Computed values

compound  symmetry  theory  EFG tensor eigenvalue V$_{zz}$ for Ag [×10²¹ V/m²]  η of the EFG at Ag  EFG tensor eigenvalue V$_{zz}$ for Bi [×10²¹ V/m²]  η of the EFG at Bi  magnitude of the Bi quadrupole coupling constant [MHz]  highest zero-field quadrupole resonance frequency of the Bi nuclei [MHz]
BiAgY$_{2}$O$_{6}$  R3  r2SCAN  14.1  0.00  4.73  0.00  48.3  8.05